DFT results

compound & symmetry & system & functional & remark & result \\
\hline
double perovskite La₂MgGeO₆ & - & gold substitutional on magnesium (Au_Mg), 1 in 7 & r2SCAN & - & net spin moment of the cell 1 μB; largest spin moment on one atom 0.484 μB \\
scheelite-type CaMoO4 & I41/a & Lu substituting for Ca, 12.5% Lu & HSE06 & - & net spin moment of the cell 1 μB \\
cubic In₂Ge₂O₇ & - & phosphorus substitutional on oxygen (P_O) (2-fold site), 1 in 28 & HLE17 & - & net spin moment of the cell 1.001 μB; largest spin moment on one atom 0.266 μB \\
PtSnTi₂S₈ & P3m1, #156 & neutral vacancy on the sulfur sublattice (V_S) (site 1 of 8), 36-atom cell & r2SCAN0 & doubtful: the k-mesh, or the interpolation on it, may be too coarse & net spin moment of the cell 0.500 μB; largest spin moment on one atom 0.141 μB \\
AlMn & Pm-3m, #221 & tin substitutional on manganese (Sn_Mn), 1 in 16 & r2SCAN & doubtful & net spin moment of the cell 47.81 μB \\
ilmenite TiMgO₃ & - & copper substitutional on titanium (Cu_Ti), 25% Cu & r2SCAN & - & net spin moment of the cell 1 μB; largest spin moment on one atom 0.561 μB \\
MgCdS2 & R3m & neutral Cd vacancy (site 1 of 2), 32-atom cell & MS-PBEl & - & net spin moment of the cell 1.996 μB; largest spin moment on one atom 0.318 μB \\
BiGaO2S & P4mm & As substituting for S, 1 in 6 & WC & - & net spin moment of the cell 1 μB; largest spin moment on one atom 0.533 μB \\
Na2CrF4 & P21/c & Br substituting for F (3-fold site), 1 in 16 & N12 & - & net spin moment of the cell 16 μB; largest spin moment on one atom 3.639 μB \\
AlAgSSe & I2₁2₁2₁, #24 & magnesium substitutional on aluminum (Mg_Al), 1 in 8 & vdW-DF-cx & doubtful & net spin moment of the cell 0.379 μB; largest spin moment on one atom 0.072 μB \\
zinc-blende InSb & F-43m & Gd substituting for In, 25% Gd & PBEsol & - & net spin moment of the cell 7 μB; largest spin moment on one atom 7.001 μB \\
NiPt₉Mg₂ & P4/mmm, #123 & neutral vacancy on the platinum sublattice (V_Pt) (site 4 of 4), 48-atom cell & r2SCAN & doubtful & net spin moment of the cell 5.421 μB \\
GaIn₇Se₈ & - & neutral gallium-on-selenium antisite (Ga_Se) (site 3 of 4) in a sheet, 32-atom cell & r2SCAN+D3(BJ) & doubtful & net spin moment of the cell 0.333 μB; largest spin moment on one atom 0.059 μB \\
Al₂In₂AsSb₃ & Cm, #8 & neutral arsenic-on-aluminum antisite (As_Al) (site 2 of 4), 48-atom cell & r2SCAN+rVV10 & doubtful & net spin moment of the cell 0.222 μB; largest spin moment on one atom 0.025 μB \\
Zn3S2Se & P21 & B on the Zn site (site 2 of 3), 1/12 substitution & r2SCAN+rVV10 & doubtful & net spin moment of the cell 0.193 μB; largest spin moment on one atom 0.043 μB \\
MnRb₃H₅ & I4/mcm, #140 & neutral vacancy on the hydrogen sublattice (V_H) (1-fold site), 36-atom cell & r2SCAN+rVV10 & not the ground state; doubtful: the run may have ended in a false, metastable or unconverged electronic or spin state & net spin moment of the cell 19 μB \\